DFT results

A (10-10)-cut slab of TiPdIn (roughly 8 Å in thickness, outermost In sites occupied by Mg) was studied in PBEsol, where its mean nearest-neighbour distance equals 2.645 angstrom, its thickness d from the bottommost to the topmost atom equals 7.740 angstrom and its substituent–host nearest-neighbor distance in the film equals 2.635 angstrom.

Within HSE12s, the (11-20) KBaBi surface (P6_3/mmc) (12.1 Å thick) is found to have a computed band gap Eg of 0.25 eV.

Within SevenNet-0 (machine-learned potential), Ti2W10AlCu3 (Fmm2) is found to have a ΔEf of -0.08 eV/atom.

Fe on the W site in WMoSe4 (P-6m2) (1 in every 4 substituted) was studied in r²SCAN+rVV10, where its a equals 3.314 angstrom, its unit cell dimension c equals 13.02 angstrom, its average distance from the dopant site to its 6 nearest neighbors equals 2.476 angstrom and its relative change in mean atomic volume equals -0.148 %.

A neutral Sc vacancy (next to 2 As and 3 S) in Sc8As4S3 (C2/m) (30-atom cell) was studied in r2SCAN, where its density of states within about 0.4 eV of the Fermi energy equals 0.372 states/eV per atom.

A neutral Nb vacancy (site 2 of 2) in Ta4Nb2C3 (P3m1) (36-atom cell, from the pure elements) was studied in PET-OMAD-S (machine-learned potential), where its energy of formation equals 4.58 eV.

Fe2Co3Ge (P-3m1) was studied in PET-OMat-S (machine-learned potential) (remark: without LO-TO splitting), where its highest-frequency Γ mode without LO–TO splitting equals 254 1/cm.

Within r2SCAN, the (100) In2S3 surface (P2_1/m) (12.4 Å thick) is found to have an ionization energy of 7.08 eV.

Mn on the Se site (3-fold site) in Bi2Se3O10 (C2/c) (1 in every 6 substituted) was studied in HSE06, where its computed maximum bandgap in the neighbourhood of the Fermi energy equals 3.175 eV, its computed energy gap between occupied and unoccupied states equals 3.175 eV, its total magnetic moment per cell equals 3 Bohr magnetons and its largest atomic spin magnetic moment equals 2.629 Bohr magnetons.

Within HISS, the (010) Sc2V2O7 surface (C2/m) (8.9 Å thick) is found to have an ionization energy of 5.74 eV.

Within r2SCAN, Al substituting for Co (site 6 of 8) in Ru2Co4Cu (P3m1) (12.5% Al) is found to have a density of states within about 0.4 eV of the Fermi energy of 0.800 states/eV per atom, a near-EF spin polarization of -35.70 %, a total magnetic moment per cell of 11.95 Bohr magnetons and a largest atomic spin magnetic moment of 2.020 Bohr magnetons.

P on the O site in α-PbO2-type GeO2 (1 in every 16 substituted) was studied in PBEsol+D3(BJ) (remark: doubtful: it includes the strain energy of another functional's geometry), where its substitution energy E_sub equals 6.06 eV.